{"compound": "LaMnCoGe2", "space_group": "I-4m2", "method": "PBEsol", "magnetic moment [μB per atom]": 0.41}
{"compound": "vanadium manganese arsenide VMnAs", "space_group": "P4/nmm", "method": "N12", "magnetic moment [μB per atom]": 0.00}
{"compound": "intermetallic Co5NiAl2", "space_group": "I4/mmm", "method": "r2SCAN", "magnetic moment [μB per atom]": 0.94}
{"compound": "1T-VS2", "space_group": "P-3m1", "system": "+2.4% uniaxial strain along [11-20], other dimensions held", "method": "rVV10", "magnetic moment [μB per atom]": 0.23}
{"compound": "nickel tin oxide NiSnO3", "space_group": "R-3", "method": "MGGAC", "magnetic moment [μB per atom]": 0.40}
{"compound": "barium lanthanum ruthenium oxide Ba2LaRuO6", "space_group": "R-3", "system": "+2% [0001] uniaxial strain, lateral dimensions fixed", "method": "r2SCAN", "remark": "not the ground state", "magnetic moment [μB per atom]": 0.30}
{"compound": "intermetallic ScTa2Fe3", "space_group": "P4/mmm", "method": "r2SCAN", "magnetic moment [μB per atom]": 0.21}
{"compound": "manganese copper nitride Mn3CuN", "space_group": "P-4m2", "method": "PBEsol+SOC", "magnetic moment [μB per atom]": 0.00}
{"compound": "intermetallic TaZrCrRu", "space_group": "P4mm", "system": "fixed TaNbCrRu cell", "method": "PBEsol", "magnetic moment [μB per atom]": 0.10}
{"compound": "nickel silver antimonide Ni6AgSb", "space_group": "P-6m2", "system": "fixed Ni6InSb cell", "method": "LDA", "magnetic moment [μB per atom]": 0.05}
{"compound": "Heusler MnCo2Si", "space_group": "Fm-3m", "method": "r2SCAN+SOC", "magnetic moment [μB per atom]": 1.25, "expt.": "saturation moment per atom = 1.24 μB (bulk)"}
{"compound": "Mn2Ge", "space_group": "P63/mmc", "system": "+0.5% biaxial strain in the (0001) plane", "method": "r2SCAN+SOC", "magnetic moment [μB per atom]": 2.17}